{"compound": "ScCuSrS3", "space_group": "Cmcm", "system": "Mg_Cu defect, at the chemical potential limit most favorable to the defect", "method": "r2SCAN with HSE06 band edges", "E_f(q = +1, EF = E_VBM) [eV]": -0.14, "E_f(q = 0, EF = E_VBM) [eV]": 1.72}
{"compound": "Zr2N2Se", "space_group": "P63/mmc", "system": "N_i defect, at the chemical potential limit most favorable to the defect", "method": "r2SCAN with HSE06 band edges", "defect formation energy with EF halfway between the VBM and CBM [eV]": 4.43}
{"compound": "SrAs2O4", "space_group": "C2/m", "method": "r2SCAN+rVV10", "E_hull [meV atom⁻¹]": 65, "cohesive energy [eV atom⁻¹]": 4.73, "density [g/cc]": 4.20}
{"compound": "romarchite (tin(II) oxide)", "system": "(Na_Sn–Y_Sn) defect complex", "method": "r²SCAN", "pairing energy for (Na_Sn–Y_Sn)[0] from Na_Sn[-] + Y_Sn[+] (isolated defects minus complex) [eV]": 0.23}